Crystal; Space group; Method; Result
zinc-blende BePo; F-43m; r²SCAN, Reuss's bound at 300 K; Reuss bulk modulus at 300 K by r2SCAN 48.6 GPa
Mg2Sn2AsP3; C2; AFQMC on cohesion (against r²SCAN); correction by AFQMC to the cohesive energy 0.07 eV per atom